Simulation summary

PET-MAD (a learned potential) predicts that N diffusing in amorphous SiO2 by the O-Si⁴⁺-O pathway (model B, site 144, Si-O-Si bond angles of 164° and 140°) has a site energy difference (final site minus initial site) of 0.0118 eV and an activation barrier Ea for the diffusion jump of 1.95 eV.

r2SCAN (VASP, on a learned potential's structure) gives Si hopping along O-Si⁴⁺-O in amorphous SiO2, model A (around 79: Si-O-Si 137° and 138°) at -3.0% strain a site energy difference (final site minus initial site) of -0.891 eV and an activation barrier Ea for the diffusion jump of 0.458 eV.

r2SCAN (CP2K, on a learned potential's structure) predicts that the Si(110)/SiO2 interfacial H hop (path Si(0)-Ge-CH2, Si(2+) replaced by Ge, O replaced by CH2, model H, entry #20, Si-Si 2.40 Å, Si-O-Si 129 deg, strain +3.0%) has a site energy difference (final site minus initial site) of -0.0189 eV and an activation barrier Ea for the diffusion jump of 1.77 eV.

PET-MAD (a learned potential) gives O migration along the Si⁰–Si²⁺–SiH2 path (SiH2 substituting for O) at a thick Si(001)/SiO2 interface under +4.0% strain (model F, entry 52, Si–Si bond length 2.33 Å, Si–O–Si bond angle 155°) a site energy difference (final site minus initial site) of -0.186 eV and an activation barrier Ea for the diffusion jump of 1.86 eV.